First-principles data

* tetragonal potassium sodium hydride (KNaH2) (I41/amd, #141): HSE06 calculated band-gap energy 4.3 eV